r2SCAN+U shifted to the HSE06 gap predicts that Rb2WCl2F4 in C2/m has a calculated onset above band gap of 1.43 eV, an onset of direct absorption at 10 per μm of 6.03 eV, a direct absorption at 589 nm of 0.00 per μm and an efficiency of an ideal solar cell 0.5 μm thick by direct absorption of 0.6 %.
r2SCAN+rVV10 shifted to the HSE06 gap gives BaAgScSe3 in P21/m a calculated onset above band gap of 0.64 eV, an onset of direct absorption at 10 per μm of 2.86 eV, a direct absorption at 589 nm of 1.1 per μm and an efficiency of an ideal solar cell 0.5 μm thick by direct absorption of 16.6 %.
r2SCAN+U shifted to the HSE06 gap gives FeV5(PO4)6 in P1 a calculated onset above band gap of 0.03 eV, an onset of direct absorption at 10 per μm of 2.03 eV and an efficiency of an ideal solar cell 0.5 μm thick by direct absorption of 11.5 %.
r2SCAN shifted to the HSE06 gap gives RbSeO2Cl in P2_1/m a calculated onset above band gap of 0.01 eV, an onset of direct absorption at 10 per μm of 3.14 eV, a direct absorption at 589 nm of 0.00 per μm and an efficiency of an ideal solar cell 0.5 μm thick by direct absorption of 3.5 %.
r2SCAN+U shifted to the HSE06 gap predicts that monoclinic trirutile CrTa2O6 has a calculated onset above band gap of 0.20 eV, an onset of direct absorption at 10 per μm of 1.64 eV and an efficiency of an ideal solar cell 0.5 μm thick by direct absorption of 25.9 %.
r2SCAN shifted to the HSE06 gap predicts that Na2PaS3 in C2/m has a calculated onset above band gap of 0.00 eV, an onset of direct absorption at 10 per μm of 4.73 eV, a direct absorption at 589 nm of 0.00 per μm and an efficiency of an ideal solar cell 0.5 μm thick by direct absorption of 13.3 %.
r2SCAN+rVV10 shifted to the HSE06 gap gives Se2Br in C2/m a calculated onset above band gap of 0.56 eV, an onset of direct absorption at 10 per μm of 2.50 eV, a direct absorption at 589 nm of 3.3 per μm and an efficiency of an ideal solar cell 0.5 μm thick by direct absorption of 17.2 %.
r2SCAN+rVV10 shifted to the HSE06 gap predicts that RbThTe2Cl in P21/m has a calculated onset above band gap of 0.23 eV, an onset of direct absorption at 10 per μm of 2.77 eV, a direct absorption at 589 nm of 0.00 per μm and an efficiency of an ideal solar cell 0.5 μm thick by direct absorption of 10.6 %.
r2SCAN+U shifted to the HSE06 gap predicts that FePaTcO6 in P-31c has a calculated onset above band gap of 0.07 eV, an onset of direct absorption at 10 per μm of 2.56 eV, a direct absorption at 589 nm of 0.00 per μm and an efficiency of an ideal solar cell 0.5 μm thick by direct absorption of 13.5 %.
r2SCAN+U shifted to the HSE06 gap gives Mg30TiVO32 in P4/mmm a calculated onset above band gap of 1.85 eV, an onset of direct absorption at 10 per μm of 6.49 eV, a direct absorption at 589 nm of 0.00 per μm and an efficiency of an ideal solar cell 0.5 μm thick by direct absorption of 0.5 %.
r2SCAN+rVV10 shifted to the HSE06 gap gives K3CrPu2Se6 in C2/m a calculated onset above band gap of 0.23 eV, an onset of direct absorption at 10 per μm of 1.79 eV, a direct absorption at 589 nm of 15 per μm and an efficiency of an ideal solar cell 0.5 μm thick by direct absorption of 24.7 %.
r2SCAN+rVV10 shifted to the HSE06 gap predicts that WMoSe4 in P-6m2 has a calculated onset above band gap of 0.45 eV, an onset of direct absorption at 10 per μm of 1.99 eV, a direct absorption at 589 nm of 13 per μm and an efficiency of an ideal solar cell 0.5 μm thick by direct absorption of 18.4 %.
r2SCAN+rVV10 shifted to the HSE06 gap predicts that C7H8N2O2 in Cc has a calculated onset above band gap of 0.00 eV, an onset of direct absorption at 10 per μm of 2.71 eV, a direct absorption at 589 nm of 0.00 per μm and an efficiency of an ideal solar cell 0.5 μm thick by direct absorption of 7.8 %.
r2SCAN+U shifted to the HSE06 gap predicts that Gd3U2O10 in Cm has a calculated onset above band gap of 0.10 eV, an onset of direct absorption at 10 per μm of 2.43 eV, a direct absorption at 589 nm of 0.00 per μm and an efficiency of an ideal solar cell 0.5 μm thick by direct absorption of 10.7 %.
r2SCAN shifted to the HSE06 gap gives LaCu3S3 in R-3 a calculated onset above band gap of 0.48 eV, an onset of direct absorption at 10 per μm of 2.64 eV, a direct absorption at 589 nm of 0.00 per μm and an efficiency of an ideal solar cell 0.5 μm thick by direct absorption of 10.2 %.
r2SCAN shifted to the HSE06 gap predicts that NaTlIrF6 in P-31c has a calculated onset above band gap of 0.04 eV, an onset of direct absorption at 10 per μm of 5.78 eV, a direct absorption at 589 nm of 5.4 per μm and an efficiency of an ideal solar cell 0.5 μm thick by direct absorption of 8.5 %.
r2SCAN shifted to the HSE06 gap predicts that La2CuInS5 in Cmc2_1 has a calculated onset above band gap of 0.49 eV, an onset of direct absorption at 10 per μm of 2.39 eV, a direct absorption at 589 nm of 6.3 per μm and an efficiency of an ideal solar cell 0.5 μm thick by direct absorption of 19.0 %.
r2SCAN+rVV10 shifted to the HSE06 gap predicts that Ba2BiAt in R-3m has a calculated onset above band gap of 0.11 eV, an onset of direct absorption at 10 per μm of 1.93 eV, a direct absorption at 589 nm of 13 per μm and an efficiency of an ideal solar cell 0.5 μm thick by direct absorption of 28.3 %.
r2SCAN shifted to the HSE06 gap gives CuPdSbSe3 in P2_12_12_1 a calculated onset above band gap of 0.23 eV, an onset of direct absorption at 10 per μm of 1.41 eV, a direct absorption at 589 nm of 51 per μm and an efficiency of an ideal solar cell 0.5 μm thick by direct absorption of 27.0 %.
r2SCAN+rVV10 shifted to the HSE06 gap gives CsNaLiP in R3m a calculated onset above band gap of 0.08 eV, an onset of direct absorption at 10 per μm of 2.15 eV, a direct absorption at 589 nm of 7.9 per μm and an efficiency of an ideal solar cell 0.5 μm thick by direct absorption of 21.6 %.
r2SCAN+rVV10 shifted to the HSE06 gap gives CrSbS3 in P21/m a calculated onset above band gap of 0.26 eV, an onset of direct absorption at 10 per μm of 1.36 eV, a direct absorption at 589 nm of 11 per μm and an efficiency of an ideal solar cell 0.5 μm thick by direct absorption of 23.4 %.
r2SCAN+rVV10 shifted to the HSE06 gap gives PSe in C2/m a calculated onset above band gap of 0.49 eV, an onset of direct absorption at 10 per μm of 2.80 eV, a direct absorption at 589 nm of 4.1 per μm and an efficiency of an ideal solar cell 0.5 μm thick by direct absorption of 17.8 %.
r2SCAN+U+rVV10 shifted to the HSE06 gap gives FePtCl6·6H2O in P-1 a calculated onset above band gap of 0.00 eV, an onset of direct absorption at 10 per μm of 3.76 eV, a direct absorption at 589 nm of 0.00 per μm and an efficiency of an ideal solar cell 0.5 μm thick by direct absorption of 4.9 %.
r2SCAN+U shifted to the HSE06 gap predicts that La3Al2MoO9 in P-3m1 has a calculated onset above band gap of 0.64 eV, an onset of direct absorption at 10 per μm of 2.84 eV, a direct absorption at 589 nm of 0.029 per μm and an efficiency of an ideal solar cell 0.5 μm thick by direct absorption of 11.4 %.
r2SCAN+rVV10 shifted to the HSE06 gap predicts that C13H11Br2NO3S2 in P-1 has a calculated onset above band gap of 0.03 eV, an onset of direct absorption at 10 per μm of 2.54 eV, a direct absorption at 589 nm of 0.00 per μm and an efficiency of an ideal solar cell 0.5 μm thick by direct absorption of 11.7 %.
r2SCAN+rVV10 shifted to the HSE06 gap predicts that RuHCl5 in C2/c has a calculated onset above band gap of 0.11 eV, an onset of direct absorption at 10 per μm of 2.45 eV, a direct absorption at 589 nm of 7.7 per μm and an efficiency of an ideal solar cell 0.5 μm thick by direct absorption of 21.3 %.
r2SCAN shifted to the HSE06 gap predicts that PuMg2H7 in P4_12_12 has a calculated onset above band gap of 0.00 eV, an onset of direct absorption at 10 per μm of 2.35 eV, a direct absorption at 589 nm of 0.00 per μm and an efficiency of an ideal solar cell 0.5 μm thick by direct absorption of 17.5 %.
r2SCAN+rVV10 shifted to the HSE06 gap gives Tl2SnBr6 in I4/m a calculated onset above band gap of 0.32 eV, an onset of direct absorption at 10 per μm of 3.50 eV, a direct absorption at 589 nm of 0.00 per μm and an efficiency of an ideal solar cell 0.5 μm thick by direct absorption of 9.0 %.
r2SCAN+U shifted to the HSE06 gap predicts that Mn3OF5 in P-1 has a calculated onset above band gap of 0.17 eV, an onset of direct absorption at 10 per μm of 1.83 eV, a direct absorption at 589 nm of 26 per μm and an efficiency of an ideal solar cell 0.5 μm thick by direct absorption of 24.2 %.
r2SCAN shifted to the HSE06 gap gives InSb2O4Br in P4/mmm a calculated onset above band gap of 0.80 eV, an onset of direct absorption at 10 per μm of 3.62 eV, a direct absorption at 589 nm of 0.00 per μm and an efficiency of an ideal solar cell 0.5 μm thick by direct absorption of 5.8 %.
r2SCAN shifted to the HSE06 gap predicts that CaPbIn2O6 in R3 has a calculated onset above band gap of 0.41 eV, an onset of direct absorption at 10 per μm of 3.37 eV, a direct absorption at 589 nm of 0.00 per μm and an efficiency of an ideal solar cell 0.5 μm thick by direct absorption of 7.1 %.
r2SCAN shifted to the HSE06 gap with spin–orbit coupling gives CaThN2 in I4_1/amd a calculated onset above band gap of 0.68 eV, an onset of direct absorption at 10 per μm of 2.82 eV, a direct absorption at 589 nm of 0.44 per μm and an efficiency of an ideal solar cell 0.5 μm thick by direct absorption of 15.9 %.